Simulation summary

## Hf2CrZn (P4/mmm), at the lattice parameters of Ti2CrZn
HSE06 hybrid DFT results
calculated Eg: 0.0 eV

## PbGeTeO6 (P312)
r2SCAN meta-GGA results
calculated Eg: 2.7 eV

## C4H12F4O2Se2Sn2 (P-1)
DD-r2SCANH results
calculated Eg: 6.3 eV

## As6S2Te7 (C2/m)
rev-vdW-DF2 results
remark: doubtful: the gap is so narrow that the bands may be crossed or inverted
calculated Eg: 0.1 eV

## CdZnS2 (Amm2)
HSE06 hybrid DFT results
calculated Eg: 1.0 eV

## In5Ga2BN8 (P3m1)
r2SCAN meta-GGA results
remark: doubtful: the gap is so narrow that the bands may be crossed or inverted
calculated Eg: 0.1 eV

## Rb3RhH6 (Fm-3m), external pressure of 3 GPa
WC results
calculated Eg: 3.2 eV

## NbSn (P213)
r2SCAN+rVV10 results
calculated Eg: 0.0 eV

## C4H12Si (Pnma)
DD-PBE0 results
calculated Eg: 9.5 eV

## InBN2 (R3m)
QSGW results
calculated Eg: 2.5 eV

## CdHgZn2Te2Se2 (P1)
DD-RSH-CAM results
calculated Eg: 1.5 eV

## SbSeBr (P63mc), at the lattice parameters of SbSeCl
DSH results
calculated Eg: 1.4 eV
experimental value: unstrained SbSeBr (SbSI type, Pnma): band gap = 1.84 eV

## TiRu4NiAl2 (R-3m)
r2SCAN meta-GGA results
calculated Eg: 0.0 eV

## Cd6S5Te (R3), external pressure of 4.5 GPa
HSE06 hybrid DFT results
calculated Eg: 2.1 eV

## NiGe2 (Cmce), -2% equibiaxial strain in (010)
DFT (PBEsol) results
calculated Eg: 0.0 eV

## C5H6N2O5 (P-1), -1.2% equibiaxial strain in (001)
r2SCAN+D3(BJ) results
calculated Eg: 2.7 eV

## C3H9Br2ISe (C2/c)
PBEsol0 results
calculated Eg: 4.1 eV

## C2F3N (P21/c), external pressure of 1.5 GPa
B3LYP+SOC results
calculated Eg: 8.8 eV

## La2CoNiC (P4/mmm)
HSE06 hybrid DFT results
calculated Eg: 0.0 eV

## Mn3STe2 (Imm2)
PBEsol+DMFT results
remark: not the ground state
calculated Eg: 2.3 eV

## Au2Ag6Bi (Immm), external pressure of 3 GPa
r2SCAN meta-GGA results
calculated Eg: 0.0 eV

## MgGa2HfN4 (P2/m)
r2SCAN meta-GGA results
calculated Eg: 2.0 eV

## AgCu2PTe4 (P1)
HSE06 hybrid DFT results
calculated Eg: 0.0 eV

## CaSbO3 (C2/m), at the lattice parameters of SrSbO3
HSE06 hybrid DFT results
calculated Eg: 2.2 eV